Computed values

r²SCAN+rVV10//rev-vdW-DF2 predicts that the elementary step CH$_2$C* → CHC* + H* at the Ni/Si-terminated (111) surface of NiSi (remark: not checked against measurements) has a reaction energy (each species adsorbed separately) of 0.53 eV. r²SCAN+rVV10 gives an N atom (bonded to N and C, and to Ru of the surface) of intact adsorbed benzotriazole on Ru(0001), with a quarter layer of O in hcp hollows (2×2) (coverage 0.99 per nm²) a bond length N-N of 1.35 Å, a bond length N-C of 1.36 Å, a bond length N-Ru (to the surface) of 2.05 Å and a height above the adsorbate-free surface's top heavy atom of 0.7 Å. HSE06 on r²SCAN geometries gives a Ga atom (bonded to 5 O; 3.97 Å from the defect) at an O vacancy (charge +2; the missing O was bonded to 1 In, 1 Ga and 2 Zn; nearest metals Zn at 1.7 Å, In at 2.3 Å, Ga at 2.5 Å, Zn at 3.1 Å and Zn at 3.3 Å) in amorphous InGaZnO_x (In/Ga/Zn molar ratio 1/1/2) (remark: such values missed their lab check; a learned potential made the glass; includes a lasting rearrangement of the glass) a quadrupole coupling C_Q of ⁷¹Ga of -11.4 MHz. r²SCAN+rVV10 gives polar orthorhombic (Pca21) Hf0.5Zr0.5O2 with Te on 6.25% of the cation sites (stress-free, one quasi-random Hf15Zr15Te2O64 cell) (remark: not checked against measurements) a mean optical permittivity of 5.03. ωB97M-V//PBE0-D3(BJ) predicts that the gas-phase reaction Se(NMe2)2 + H2O → Se(NMe2)(OH) + HNMe2 (remark: not checked against measurements) has a reaction enthalpy at 298 K of 24.6 kJ/mol, a Gibbs energy of reaction at 298 K and 1 bar of 14 kJ/mol, a Gibbs energy of reaction at 500 K and 1 bar of 6 kJ/mol and a Gibbs energy of reaction at 700 K and 1 bar of -1 kJ/mol. B2GP-PLYP-D3(BJ)//ωB97X-D3(BJ) predicts that the gas-phase dissociation SiCl2(NMe2)2 → SiCl2(NMe2) + NMe2 (remark: not checked against measurements) has a bond dissociation energy at 0 K of 4.17 eV. CCSD(T)//ωB97X-D3(BJ) predicts that gaseous NiCp (name: (cyclopentadienyl)nickel) (remark: not checked against measurements) has a vertical electron affinity of 0.72 eV. harmonic transition-state theory on r²SCAN+rVV10//rev-vdW-DF2 gives dissociation of adsorbed cyclo[CH(SiI$_3$)CHCHCHCH] into cyclo[CH(SiI$_2$)CHCHCHCH]* and I* on Co/Si-terminated CoSi(100) (remark: the same calculation in rev-vdW-DF2 missed its lab check on barriers; a bond is so stretched that an adsorbate may be little more than its pieces; the barrier may be too low, as DFT didn't follow the whole path; the slab's lower magnetic state isn't used) a log10 of the backward rate constant in s⁻¹ (300 °C, per site at unit coverages) of -9.2.